{"formula": "Cu2InGaO4", "sg": "Pmma", "case": "Hg substituting for Ga, 1 in 4", "xc": "r2SCAN0", "remark": "doubtful: the k-mesh, or the interpolation on it, may be too coarse", "theoretical widest gap near the Fermi level [eV]": 1.215}
{"formula": "MgGeBr₆", "case": "freestanding sheet", "xc": "HSE06@PBE", "theoretical widest gap near the Fermi level [eV]": 3.802, "theoretical gap between filled and empty levels [eV]": 2.588}